{"formula": "Fe2Ni8Pd", "sg": "C2/m, No. 12", "xc": "r²SCAN", "magnetic moment on the iron atom [Bohr magnetons]": 3.10, "magnetic moment on the palladium atom [Bohr magnetons]": 0.24}
{"formula": "Bi2NiCrO6", "sg": "P2_1/c, No. 14", "xc": "r2SCAN+U", "ρ × λ (worst axis) [×10⁻¹⁶ Ω m²]": 66.2, "spin polarisation of the current [%]": 100}
{"formula": "Co3Zn4", "sg": "I4/mmm, No. 139", "xc": "r²SCAN", "saturation magnetic polarisation J_s [T]": 0.67, "spin polarization P at the Fermi energy [%]": -30}
{"formula": "Y6GeSi2Te3", "sg": "C2/m, No. 12", "xc": "r2SCAN+rVV10", "ħω_p (intraband, unscreened) [eV]": 1.87, "smallest eigenvalue of the unscreened plasma frequency tensor [eV]": 1.70, "position of the lowest plasmon resonance [eV]": 15.26, "absorptance averaged over the solar spectrum in the opaque limit [%]": 61, "daylight transmittance of a 10 nm film [%]": 41, "hyperbolic spectral bandwidth Δ(ħω) [eV]": 0.00}
{"formula": "CoSb2F12", "sg": "P-1, No. 2", "xc": "r2SCAN+U+rVV10", "dE_g/dP [meV/GPa]": -42.5, "computed band gap volume deformation potential [eV]": 1.19, "computed volume deformation potential of the minimum direct band gap [eV]": 1.18, "d(log moment)/d(log volume)": -0.01, "bulk modulus (K) [GPa]": 27.9}
{"formula": "ScCoSn", "sg": "Cmcm, No. 63", "xc": "r²SCAN", "average Bader volume per Sc atom [Å³]": 11.9, "average Bader volume per Co atom [Å³]": 15.5, "average Bader volume per Sn atom [Å³]": 26.3}
{"formula": "K4Y3BiO8", "sg": "R-3m, No. 166", "xc": "r2SCAN shifted to the HSE06 gap+SOC", "photon energy hν at the 1 per micron onset of direct absorption [eV]": 3.85, "computed absorption onset energy minus bandgap [eV]": 0.28, "photon energy hν at the 10 per micron onset of direct absorption [eV]": 3.85, "direct absorption coefficient at 589 nm [per μm]": 0.00, "ideal PCE at 0.5 μm absorber thickness (direct transitions only) [%]": 0.2}
{"formula": "YScGe2", "sg": "Pmc21", "xc": "r²SCAN", "occupation n_4p per Ge atom": 3.0, "DOS-weighted average of E − E_F over occupied Ge 4p states [eV]": -2.97}